According to AM05, Na2CsAs (R3m, rhombohedral) has a formation energy of -0.39 eV per atom.
At the BEEF-vdW level, Al2CoFe (I41/amd, tetragonal) (remark: doubtful: it includes the strain energy of another functional's geometry) shows a formation energy of -0.47 eV per atom.
According to r²SCAN, CuGe2O5 (P-1, triclinic) has a formation energy of -1.54 eV per atom.
According to r²SCAN, SnFe7 (I4/mmm, tetragonal) (remark: doubtful: it includes the strain energy of another functional's geometry) has a formation energy of 0.07 eV per atom.
According to PBEsol, AlRuMg (Amm2, orthorhombic) has a formation energy of -0.26 eV per atom.
According to PBEsol, Fe3GaCd2 (P4/mmm) has a formation energy of 0.20 eV per atom.
At the r2SCAN+D3(BJ) level, ZnBiPTe (R-3m, rhombohedral) shows a formation energy of -0.16 eV per atom.
According to SevenNet-0 (machine-learned potential), Li7Zn (Fm-3m, cubic) has a formation energy of -0.02 eV per atom.
According to PET-OMAD-S (machine-learned potential), Zn2Hg2SSe3 (R3m, rhombohedral) has a formation energy of -0.41 eV per atom.
At the r²SCAN level, NbNaCs2OCl5 (I4mm, tetragonal) shows a formation energy of -2.11 eV per atom.
At the optB88-vdW level, cubic antiperovskite SnCa3O shows a formation energy of -1.90 eV per atom.
According to HSE06, Mo2As2P (Cm, monoclinic) (remark: doubtful: it includes the strain energy of another functional's geometry) has a formation energy of -0.38 eV per atom.